| compound | symmetry | system | method | remark | ionization energy [eV] | experimental value |
|---|---|---|---|---|---|---|
| CdHg4S2Se3 | Imm2 | (100) surface, 4.3 Å film | r2SCAN | - | 5.68 | - |
| BaSr2O3 | #71 | (100) slab, 7.4 Å film | HISS | - | 4.08 | - |
| t-HfO2 | - | (101) slab, 14.6 Å film | PBEsol | - | 6.80 | - |
| In3Ga2As2Sb3 | #119 | (100) slab, 4.4 Å film | SOGGA | - | 4.58 | - |
| NaScS2 | #166 | (11-20) slab, 3.7 Å film | LDA | - | 6.10 | - |
| BiSbSeTe2 | R-3m | sheet, 1 layer | PBEsol+D3 | doubtful | 5.16 | - |
| NaLiSeO4 | #82 | (100) slab, 10.5 Å film | r2SCAN | - | 7.81 | - |
| AgZnAsO4 | I-4 | (100) surface, 5.0 Å film | r2SCAN+rVV10 | - | 6.67 | - |
| Zn2SnO4 | Cmmm | (110) surface, 9.6 Å film | HSE06 | - | 7.37 | Zn2SnO4 (Fd-3m): ionisation energy 7.94 eV |
| Li2TlAsI6 | - | slab cut parallel to the (11-20) plane, about 11 Å thick (on the ordered crystal's own axes) | HSE12 | - | 6.64 | - |
| ordered Cd0.5Hg0.5Te | #156 | (11-20) slab, 6.9 Å film | r2SCAN | - | 5.51 | - |
| ordered Cd0.5Zn0.5S | #8 | (010) slab, 9.8 Å film | r2SCAN | - | 6.22 | - |